Crystal  System  Theory  Remark  Shortest bond length O-Zr [Å]  Longest bond length O-Zr [Å]  Bond length O-Zr (to the adsorbate) [Å]
monoclinic ZrO$_2$($\bar{1}$11) hydroxylated to 4.5 bridged OH groups/nm²  surface O atom (bonded to 3 Zr, and to Zr of the adsorbate; 0.8 Å below the adsorbate-free surface's top heavy atom) beside intact adsorbed ZrCp(NMe2)3, adsorption density 0.75 nm⁻²  r2SCAN+rVV10  partly dissociated, with a bond stretched by over 18%; a bond of the surface opens  2.20  2.31  2.39